Q: What does HSE06 give for α-Ca2O4Si in No. 164?
A: The lattice thermal conductivity along a at 300 K by the Boltzmann equation in HSE06 is 2.79 W/(m K), the lattice thermal conductivity along b at 300 K by the Boltzmann equation in HSE06 is 2.79 W/(m K), the lattice thermal conductivity along c at 300 K by the Boltzmann equation in HSE06 is 6.17 W/(m K), the free path beyond which half of the heat is carried at 300 K by the Boltzmann equation in HSE06 is 8.0 nm, the mean lattice thermal conductivity with one isotope of each element at 300 K by the Boltzmann equation in HSE06 is 3.98 W/(m K) and the share of the heat-carrying phonons' scattering that is by four-phonon collisions at 300 K by the Boltzmann equation in HSE06 is 14.7 %.

Q: What does HSE06 give for TlAgCd2Se4 in Cm (remark: k-mesh untested)?
A: The lattice thermal conductivity along a at 300 K by the Boltzmann equation in HSE06 is 1.43 W/(m K), the lattice thermal conductivity along b at 300 K by the Boltzmann equation in HSE06 is 1.61 W/(m K), the lattice thermal conductivity along c at 300 K by the Boltzmann equation in HSE06 is 1.26 W/(m K), the mean lattice thermal conductivity with one isotope of each element at 300 K by the Boltzmann equation in HSE06 is 1.44 W/(m K) and the lattice thermal conductivity in its best direction at 300 K by the Boltzmann equation in HSE06 is 1.61 W/(m K).